Computed values

- titanium aluminum tin carbide (Ti4AlSnC2) in P-6m2, No. 187, neutral titanium on the tin site, 32-atom cell, from the pure elements: r²SCAN ΔE_f 1.00 eV
- intermetallic Sr3RhIn3Sn2 in P31m, No. 157, neutral indium monovacancy, 27-atom cell, from the pure elements: rev-vdW-DF2 (remark: doubtful: it includes the strain energy of another functional's geometry) ΔE_f 1.47 eV